DFT results

low-density non-crystalline InGaZnO4 (mass density 5.24 g/cm³), metal with a share of the trapped electrons at an O vacancy (charge 0) / LAK on r²SCAN geometries (remark: such values missed their lab check; a learned potential made the glass; some sites aren't minima in HSE06; some sites include a lasting rearrangement of the glass) / site-averaged magnitude of the ⁷¹Ga NMR quadrupolar coupling C_Q (26 such Ga sites) 21.2 MHz / ⁷¹Ga nuclear quadrupole coupling constant C_Q (smallest absolute value, 26 sites with Ga in that position) 9.8 MHz / maximum magnitude of C_Q(⁷¹Ga) over 26 such Ga sites 37.8 MHz / std. dev. (1σ) of abs(C_Q) for ⁷¹Ga over 26 sites where the atom is Ga 7.4 MHz
amorphous multicomponent oxide with In, Ga and Zn cations in a mole ratio of 3:2:1, metal atom (of those within 4 Å) whose 1s level changes most at interstitial H (charge +1) / r2SCAN (remark: such values missed their lab check; a learned potential made the glass; some sites include a lasting rearrangement of the glass) / maximum magnitude of C_Q(⁷¹Ga) over 16 such Ga sites 28.8 MHz / std. dev. (1σ) of abs(C_Q) for ⁷¹Ga over 16 sites where the atom is Ga 5.2 MHz / average magnitude of ⁷¹Ga C_Q in GaO_4 environments (12 sites) 19.7 MHz / average magnitude of ⁷¹Ga C_Q in GaO_5 environments (4 sites) 17.9 MHz